Calculated properties

Within PBEsol Born charges, the cell's unreacted Si-H bonds (13, held in place) around the step C2H2(g) → C2H2* (at the two atoms of one dimer (bare Si and bare Si)) on otherwise H-covered 3C-SiC(001)-2×1 (1.5 nm² cell) (remark: not checked against measurements; the product may have lower forms; rough, from few k-points) is found to have a total integrated IR intensity of their stretching bands after the step (out-of-plane polarization) of 127 km/mol.

Within DFT (r2SCAN), a Zn atom (bonded to 4 O; 2.98 Å from the defect) at an O vacancy (charge +2; the missing O was bonded to 1 In and 2 Zn; nearest metals In at 2.1 Å, Zn at 2.3 Å, Zn at 3.0 Å, Ga at 3.3 Å and Zn at 3.4 Å) in amorphous phase of In-Ga-Zn-O with 1:3:6 cation stoichiometry (remark: not checked against measurements; a learned potential made the glass; without the cell's charged background, about 0.2 eV higher per unit of positive charge; with the core hole its sign may differ) is found to have a Zn 1s XPS binding energy shift (initial-state approximation) referenced to the mean of all Zn sites in the defect-free film of 0.41 eV and a Zn 1s BE shift (initial state only, same atom, defective minus pristine) of 0.49 eV.

A C atom (bonded to 3 C and Ru) of intact adsorbed Ru(EtCp)2 on clean RuAl(110) (coverage 1.00 per nm²) was studied in r2SCAN ΔSCF on r2SCAN+rVV10 geometries (remark: its lab check passed, but had no case like this; partly dissociated, with a bond stretched by over 18%; at best metastable, as a reacted form is lower), where its C 1s BE (vs. E_F, one-point calibration to experiment) equals 284.65 eV.

A surface O atom (bonded to 3 Mg, and to Mg of the adsorbate; 0.1 Å above the adsorbate-free surface's top heavy atom; one of 2 alike) beside the adsorbed product of the step O-H* + O-Mg(C5H5)* → (O)2Mg* + CpH (earlier: MgCp2 binds at O-H and loses Cp as CpH) on OH-terminated MgO(111) with a bridging OH density of 13.1 nm⁻² (coverage 1.09 per nm²) was studied in r2SCAN on r2SCAN+rVV10 geometries (remark: the product may have lower forms), where its ground-state Bader charge of O equals -1.62 e, its atoms-in-molecules (AIM) charge on O with the core vacancy present and its charge counted equals -0.90 e and its difference between the highest and lowest initial-state O 1s shifts of like atoms equals 0.08 eV.

gaseous P(SH) (name: (sulfanyl)phosphorus) was studied in binary-encounter-Bethe (BEB) theory on Hartree-Fock orbitals with an ωB97M-V threshold (remark: not checked against measurements; a ground state's spin is unsure), where its total electron impact ionisation cross-section at 10 eV equals 0.240 Å², its total electron impact ionisation cross-section at 12 eV equals 0.776 Å², its total electron impact ionisation cross-section at 15 eV equals 2.02 Å², its total electron impact ionisation cross-section at 20 eV equals 3.94 Å², its total electron impact ionisation cross-section at 30 eV equals 6.25 Å² and its total electron impact ionisation cross-section at 50 eV equals 7.67 Å².

Within HSE06-D3(BJ)//r2SCAN+rVV10 with a CCSD(T) cluster correction, the etch step (*O)2SiF2 + HCl(g) + H2O(g) → (*O)SiClF2 + *OH + H2O(g) (HCl breaking the Si-O back bond, with H2O as the proton's relay) on α-quartz SiO2(0001) with 9.7 geminal silanols per nm² (1.44 nm² cell) (remark: r2SCAN+rVV10 missed its lab check on barriers; a better way to the gas may need less; a higher saddle may lie on the way; a lower adsorbed state, with the proton already passed, may exist; the saddle covers only a later part of the step) is found to have a largest forward energy span between any two states of the reaction profile, including desorption of 1.73 eV.

the surface reaction CHCHC_ads → CCHC_ads + H_ads on Rh(111) with 2.0 × 10¹⁴ cm⁻² of preadsorbed CN (1.01 nm² cell) was studied in rev-vdW-DF2, where its TS C···H distance (bond cleavage) equals 1.64 angstrom, its magnitude of the TS imaginary frequency with the slab atoms held fixed equals 809 cm^-1, its net Bader charge of the adsorbate at the transition state equals -0.48 e and its zero-point energy correction to the forward activation energy equals -0.14 eV.

the Ga-Sb hydrolysis step in acidic wet etching of GaSb (modeled by the GaCl2(H2O)-SbH2 cluster) with aqueous H3O⁺ (3 further explicit waters, etchant at 1 mol/L, hydrolysis) was studied in r2SCAN-D4/SMD//B3LYP-D4 (remark: this method missed its lab check; the change with temperature is unreliable; the metal has fewer neighbors than in many solids, so may react far more easily than its film; the metal may hold too few waters; ωB97M-V's barriers on metals are below measured ones), where its log10(k_Eyring/s⁻¹) per bond at 80 °C with 1 mol/L etchant equals -0.3 and its log10(k_Eyring/s⁻¹) per bond at 160 °C with 1 mol/L etchant equals 0.3.